First-principles data

the reaction Ru(cymene)(chd)* + O* → Ru(cyclo[CH2CHCHCHCHCH])(cymene)* + OH* on Ru(10-15), chd: 1,3-cyclohexadiene, cymene: p-cymene by rev-vdW-DF2 (remark: this method missed its lab check; the barrier may be far too high, as the path may not begin at the reactant's lowest pose) => activation barrier with respect to the separately adsorbed reactants 1.33 eV
chlorine-assisted abstraction NH3* + Cl* → NH2* + HCl* on Mo(110) precovered with 8.9 Cl per nm², 1.12 nm² surface supercell by RPBE//rev-vdW-DF2 (remark: the layer rearranges into a higher form than its reference, and a lower one may exist; the barrier may be too high, as the path starts above the reactants' lowest state) => activation barrier with respect to the separately adsorbed reactants 0.83 eV